First-principles data

At the PET-OMat-S (machine-learned potential) level, hexagonal tungsten disilicide (-1.2% biaxial strain in the (0001) plane) shows a lowest zone-center optical phonon frequency (negative if imaginary) of 141.0 cm^-1.